When the (010) surface of Ga2AlAs2Sb (space group Cm) (6.3 Å thick film) is calculated with LDA (remark: doubtful: it includes the strain energy of another functional's geometry), the surface energy γ is 0.80 J m⁻².